hybrid DFT (HSE06) gives NbRh2Pt (P4/mmm) a calculated E_gap of 0.00 eV. DFT (r2SCAN) gives Mg5ZnO6 (No. 123) (under 6 GPa pressure) a calculated E_gap of 3.74 eV. DFT (r2SCAN) gives SrAl2Te4 (No. 97) an a of 8.406 Å, a cell length c of 6.716 Å, a ρ_calc of 4.563 g/cc and a mean nearest-neighbour (NN) spacing of 2.763 Å. DFT-PBEsol gives Ge2Sn (No. 119) a volume per atom of 26.6 Å³ per atom. DFT (r2SCAN) predicts that ZrGaCd2 (No. 139) has a lowest zone-center optical phonon frequency (negative if imaginary) of 67.88 cm-1. SOGGA gives HgP2 (No. 33) (remark: doubtful: it includes the strain energy of another functional's geometry) a ΔEf of 0.02 eV/atom. DFT (r2SCAN) gives InGa3SbAs3 (No. 6) an average distance between As and its 4 nearest neighbours of 2.523 Å and an average distance between Sb and its 4 nearest neighbours of 2.653 Å. DFT (LDA) predicts that Y2ZrZn (No. 99) has a calculated E_gap of 0.00 eV. hybrid DFT (HSE06) gives LiSr2CuSb2 (No. 187) an effective mass of electrons of 0.31 m_e. DFT-PBEsol predicts that ordered Ti2Ge0.5Si0.5 (No. 97) has a volume per atom of 15.5 Å³ per atom. DFT-PBEsol gives Sn2GeSi (C2) (-1.2% uniaxial strain along [100]) (remark: without LO-TO splitting) a top zone-centre optical mode of 434 cm-1. DFT-PBEsol gives ZrPtPd2 (P4/mmm) a ΔEf of -0.93 eV/atom. DFT (r2SCAN) predicts that PdZn2 (P-3m1) has a lowest zone-center optical phonon frequency (negative if imaginary) of 93.82 cm-1. DFT-PBEsol predicts that CsRbLi2Sn2S4 (No. 8) has a lowest zone-center optical phonon frequency (negative if imaginary) of 24.18 cm-1, a mean electronic dielectric constant ε∞ of 5.313 and an isotropically averaged refractive index n(λ → ∞) of 2.305. r2SCAN+D3(BJ) gives Hf3Se3S2Te (No. 1) a volume per atom of 25.6 Å³ per atom. r2SCAN+D3(BJ) predicts that Zr2Te4SeS (No. 6) has a N(E) within ~0.4 eV of EF of 0.170 states/eV per atom, an ω_max(Γ) of the simulation cell of 328.1 cm-1 and an enthalpy of mixing ΔH_mix from the P21/m end members ZrTe2S and ZrTe2Se of 0.635 meV atom⁻¹.